Calculations on a N–O defect pair (N$_{\mathrm{Ge}}$–O$_{\mathrm{i}}$) in diamond-cubic germanium (Fd$\bar{3}$m, cubic) (at the measured lattice, charge 0, spin 1/2, about C1 symmetry, nucleus: Ge with 4 Ge at 2.45 Å, 6.17 Å from the atom with the most spin) with DD-PBE0 on HSE06 geometries (remark: the isotropic part lacks core polarization) yield a ⁷³Ge Fermi contact hyperfine interaction of -11.3 MHz and a ⁷³Ge anisotropic hf coupling A$_{aniso}$ (A∥ = A$_{iso}$ + 2A_aniso) of -1.01 MHz.